Ca₂O₈Ti₃ (C2/m, no. 12), H at an interstitial site (Hᵢ) | DD-RSH-CAM (remark: further charges may be stable) | (−/0) thermodynamic transition level above the valence band edge: 5.85 eV | (−/0) thermodynamic transition level below the conduction band edge: 0.01 eV